HfTiH4 [P4/nmm], 2 + 2 superlattice
functional: MACE-MPA-0 (machine-learned potential)
remark: doubtful: it relaxed to a cell whose proportions differ from the given one's by over 8%
enthalpy of formation: -0.56 eV/atom

tetragonal Mg3 S2 Se4 Zn3 [P-4m2], 1:1 superlattice
functional: HSE06@PBE
computed band gap Eg: 2.96 eV